When WZrGe₂Si₂ (No. 99) is calculated with PET-OMAD-S (machine-learned potential), the elastic stiffness constant C44 is 130.5 GPa, the Poisson's ratio (Voigt–Reuss–Hill average) is 0.230, the polycrystalline longitudinal sound velocity is 5.793 km/s, the speed of sound (shear waves, polycrystal) is 3.429 km/s and the Θ_D (elastic) is 454.0 K. When Co₂VNbSb₂ (No. 115) is calculated with MACE-MPA-0 (machine-learned potential), the elastic stiffness constant C44 is 56.93 GPa, the Poisson's ratio (Voigt–Reuss–Hill average) is 0.310, the polycrystalline longitudinal sound velocity is 5.400 km/s, the speed of sound (shear waves, polycrystal) is 2.831 km/s and the Θ_D (elastic) is 366.3 K. We ran SevenNet-l3i5 (machine-learned potential) on SrLa2ZrO6 (R-3) and found that its elastic stiffness constant C44 is 42.94 GPa, its Poisson's ratio (Voigt–Reuss–Hill average) is 0.272, its polycrystalline longitudinal sound velocity is 5.324 km/s, its speed of sound (shear waves, polycrystal) is 2.979 km/s and its Θ_D (elastic) is 387.4 K. We ran MACE-MPA-0 (machine-learned potential) on CuV₃Ti₂ (No. 166) and found that its elastic stiffness constant C44 is 59.17 GPa, its Poisson's ratio (Voigt–Reuss–Hill average) is 0.336, its polycrystalline longitudinal sound velocity is 5.702 km/s, its speed of sound (shear waves, polycrystal) is 2.835 km/s and its Θ_D (elastic) is 388.0 K. When AlAgHg₂Te₄ (No. 121) is calculated with PBEsol, the elastic stiffness constant C44 is 22.36 GPa, the Poisson's ratio (Voigt–Reuss–Hill average) is 0.345, the polycrystalline longitudinal sound velocity is 3.143 km/s, the speed of sound (shear waves, polycrystal) is 1.530 km/s and the Θ_D (elastic) is 160.9 K. When MgHfIrRh (F-43m) is calculated with PBEsol, the elastic stiffness constant C44 is 97.75 GPa, the directionally averaged bare plasma frequency is 2.434 eV, the directionally averaged resistivity–mean free path product is 42.73 10⁻¹⁶ Ω m², the Poisson's ratio (Voigt–Reuss–Hill average) is 0.319, the polycrystalline longitudinal sound velocity is 4.694 km/s and the speed of sound (shear waves, polycrystal) is 2.422 km/s. We ran SevenNet-l3i5 (machine-learned potential) on AgIn3As2Se2 (P-4m2) and found that its elastic stiffness constant C44 is 20.71 GPa, its Poisson's ratio (Voigt–Reuss–Hill average) is 0.340, its polycrystalline longitudinal sound velocity is 3.639 km/s, its speed of sound (shear waves, polycrystal) is 1.794 km/s and its Θ_D (elastic) is 194.4 K. When RbPN2 (I4/mcm) is calculated with PBEsol, the elastic stiffness constant C44 is 11.23 GPa, the Γ-point frequency of the computational cell's topmost phonon branch is 1384 cm⁻¹, the ΔE_mix vs. I4/mcm RbN₃ and I4/mcm RbP₃ is 205.3 meV/atom, the Poisson's ratio (Voigt–Reuss–Hill average) is 0.262, the polycrystalline longitudinal sound velocity is 3.410 km/s and the speed of sound (shear waves, polycrystal) is 1.937 km/s. We ran PET-OMat-S (machine-learned potential) on Co₃Ni₂Pt (No. 123) and found that its elastic stiffness constant C44 is 134.7 GPa, its Poisson's ratio (Voigt–Reuss–Hill average) is 0.244, its polycrystalline longitudinal sound velocity is 5.067 km/s, its speed of sound (shear waves, polycrystal) is 2.947 km/s and its Θ_D (elastic) is 427.7 K. When ZnMg₆O₇ (No. 166) is calculated with rigid-ion Morse (force field), the elastic stiffness constant C44 is 99.47 GPa, the Poisson's ratio (Voigt–Reuss–Hill average) is 0.251, the polycrystalline longitudinal sound velocity is 8.715 km/s, the speed of sound (shear waves, polycrystal) is 5.027 km/s and the Θ_D (elastic) is 785.7 K. When ZnCd₂Se₂Te (No. 156) is calculated with Stillinger-Weber (force field), the elastic stiffness constant C44 is 26.56 GPa, the Poisson's ratio (Voigt–Reuss–Hill average) is 0.279, the polycrystalline longitudinal sound velocity is 4.004 km/s, the speed of sound (shear waves, polycrystal) is 2.216 km/s and the Θ_D (elastic) is 242.2 K. When RuKSe₂ (No. 160) is calculated with PET-OMat-S (machine-learned potential), the elastic stiffness constant C44 is 21.24 GPa, the Poisson's ratio (Voigt–Reuss–Hill average) is 0.324, the polycrystalline longitudinal sound velocity is 3.850 km/s, the speed of sound (shear waves, polycrystal) is 1.964 km/s and the Θ_D (elastic) is 228.2 K. When HfMoCu (P4/nmm) is calculated with PET-OMat-S (machine-learned potential), the elastic stiffness constant C44 is 74.18 GPa, the Poisson's ratio (Voigt–Reuss–Hill average) is 0.301, the polycrystalline longitudinal sound velocity is 4.773 km/s, the speed of sound (shear waves, polycrystal) is 2.548 km/s and the Θ_D (elastic) is 334.2 K. We ran SevenNet-l3i5 (machine-learned potential) on Ti₂Hf₂CN₃ (No. 156) and found that its elastic stiffness constant C44 is 89.96 GPa, its Poisson's ratio (Voigt–Reuss–Hill average) is 0.288, its polycrystalline longitudinal sound velocity is 6.455 km/s, its speed of sound (shear waves, polycrystal) is 3.523 km/s and its Θ_D (elastic) is 525.6 K. We ran LDA on ordered Sr₀.₅Ca₀.₅Br (No. 166) and found that its elastic stiffness constant C44 is -1.37 GPa. When CuAgZnSiS4 (I-4) is calculated with PET-OMAD-S (machine-learned potential), the elastic stiffness constant C44 is 38.34 GPa, the Poisson's ratio (Voigt–Reuss–Hill average) is 0.344, the polycrystalline longitudinal sound velocity is 5.208 km/s, the speed of sound (shear waves, polycrystal) is 2.542 km/s and the Θ_D (elastic) is 319.6 K. When VAg₃SSe₃ (No. 160) is calculated with PET-OMAD-S+D3(BJ) (machine-learned potential), the elastic stiffness constant C44 is 15.82 GPa, the Poisson's ratio (Voigt–Reuss–Hill average) is 0.337, the polycrystalline longitudinal sound velocity is 2.854 km/s, the speed of sound (shear waves, polycrystal) is 1.413 km/s and the Θ_D (elastic) is 161.4 K. When AlGa₃As₂Sb₂ (No. 160) is calculated with PBEsol, the elastic stiffness constant C44 is 30.16 GPa, the Poisson's ratio (Voigt–Reuss–Hill average) is 0.266, the hardness (Vickers, empirical estimate) is 4.896 GPa, the polycrystalline longitudinal sound velocity is 4.473 km/s, the speed of sound (shear waves, polycrystal) is 2.527 km/s and the Θ_D (elastic) is 283.4 K. When Al₂Ga₂P₃Sb (No. 156) is calculated with SevenNet-0 (machine-learned potential), the elastic stiffness constant C44 is 21.30 GPa, the Poisson's ratio (Voigt–Reuss–Hill average) is 0.334, the hardness (Vickers, empirical estimate) is 3.897 GPa, the polycrystalline longitudinal sound velocity is 5.261 km/s, the speed of sound (shear waves, polycrystal) is 2.624 km/s and the Θ_D (elastic) is 310.0 K. When ZrScY (No. 156) is calculated with SevenNet-l3i5 (machine-learned potential), the elastic stiffness constant C44 is 14.74 GPa, the Poisson's ratio (Voigt–Reuss–Hill average) is 0.349, the polycrystalline longitudinal sound velocity is 4.421 km/s, the speed of sound (shear waves, polycrystal) is 2.131 km/s and the Θ_D (elastic) is 239.8 K. When VSi2C3 (P3m1) is calculated with PET-OMat-S (machine-learned potential), the elastic stiffness constant C44 is 66.38 GPa, the Poisson's ratio (Voigt–Reuss–Hill average) is 0.277, the polycrystalline longitudinal sound velocity is 9.591 km/s, the speed of sound (shear waves, polycrystal) is 5.327 km/s and the Θ_D (elastic) is 797.2 K. We ran SevenNet-l3i5 (machine-learned potential) on ZnPtLa (No. 194) (remark: doubtful: it relaxed to a cell whose proportions differ from the given one's by over 8%) and found that its elastic stiffness constant C44 is 15.12 GPa, its Poisson's ratio (Voigt–Reuss–Hill average) is 0.433, its polycrystalline longitudinal sound velocity is 3.210 km/s, its speed of sound (shear waves, polycrystal) is 1.102 km/s and its Θ_D (elastic) is 132.5 K. When InYO₂S (No. 99) is calculated with PET-OMAD-S (machine-learned potential), the elastic stiffness constant C44 is 19.75 GPa, the Poisson's ratio (Voigt–Reuss–Hill average) is 0.327, the polycrystalline longitudinal sound velocity is 5.274 km/s, the speed of sound (shear waves, polycrystal) is 2.671 km/s and the Θ_D (elastic) is 343.7 K. We ran LDA on Y2GeBr2 (R-3m) and found that its elastic stiffness constant C44 is 11.95 GPa and its Poisson's ratio (Voigt–Reuss–Hill average) is 0.275. When BaHOI (No. 186) is calculated with MACE-MPA-0 (machine-learned potential), the elastic stiffness constant C44 is 1.87 GPa and the Poisson's ratio (Voigt–Reuss–Hill average) is 0.393. We ran PBEsol on Sn₆SSe₄Te (No. 156) and found that its elastic stiffness constant C44 is 50.12 GPa, its Poisson's ratio (Voigt–Reuss–Hill average) is 0.261, its polycrystalline longitudinal sound velocity is 3.950 km/s, its speed of sound (shear waves, polycrystal) is 2.245 km/s and its Θ_D (elastic) is 249.1 K. When Ga₂VF₄ (No. 139) is calculated with MACE-MPA-0 (machine-learned potential), the elastic stiffness constant C44 is 14.20 GPa, the Poisson's ratio (Voigt–Reuss–Hill average) is 0.272, the polycrystalline longitudinal sound velocity is 4.792 km/s, the speed of sound (shear waves, polycrystal) is 2.683 km/s and the Θ_D (elastic) is 339.7 K. When SnCd₄Se₃Te₂ (No. 160) is calculated with PET-OMAD-S (machine-learned potential), the elastic stiffness constant C44 is 30.84 GPa, the Poisson's ratio (Voigt–Reuss–Hill average) is 0.319, the polycrystalline longitudinal sound velocity is 3.528 km/s, the speed of sound (shear waves, polycrystal) is 1.817 km/s and the Θ_D (elastic) is 207.4 K. We ran HSE06 on InZnAgPd (No. 216) and found that its elastic stiffness constant C44 is 50.03 GPa and its Poisson's ratio (Voigt–Reuss–Hill average) is 0.395. We ran PET-OMAD-S (machine-learned potential) on RbCsSe (No. 129) and found that its elastic stiffness constant C44 is 4.82 GPa, its Poisson's ratio (Voigt–Reuss–Hill average) is 0.313, its polycrystalline longitudinal sound velocity is 2.326 km/s, its speed of sound (shear waves, polycrystal) is 1.213 km/s and its Θ_D (elastic) is 117.2 K. When AgPtSc₂ (No. 123) is calculated with HSE12s, the elastic stiffness constant C44 is 52.80 GPa, the Poisson's ratio (Voigt–Reuss–Hill average) is 0.334, the polycrystalline longitudinal sound velocity is 4.245 km/s, the speed of sound (shear waves, polycrystal) is 2.122 km/s and the Θ_D (elastic) is 265.2 K. When LaCoAs (I41md) is calculated with HSE06, the elastic stiffness constant C44 is 53.48 GPa, the maximum atom-resolved spin moment is 1.722 μB, the Poisson's ratio (Voigt–Reuss–Hill average) is 0.229, the polycrystalline longitudinal sound velocity is 4.820 km/s, the speed of sound (shear waves, polycrystal) is 2.859 km/s and the Θ_D (elastic) is 338.2 K.